Simulation summary

rev-vdW-DF2//r²SCAN+rVV10 gives the ligand transfer F* + WCl6 → Cl* + WFCl5, which hands Cl to a top Hf atom (originally bonded to 6 F) on HfF4(100) slab (cell area 1.52 nm²) (remark: r2SCAN+rVV10 missed its lab check on barriers; a more strongly bound state lies off this path) an effective barrier including desorption, defined as the largest rise from any state to a later state of 0.81 eV.
HISS predicts that a vanadium atom occupying a La lattice site in hexagonal lanthanum oxide (total spin moment of 1 μB in the +1 charge state and 2 μB in the 0 charge state) (remark: the host also self-traps holes; such values missed their lab check) has a photoluminescence linewidth at 0 K for recombination of a valence-band hole with the defect in charge state 0 of 0.60 eV.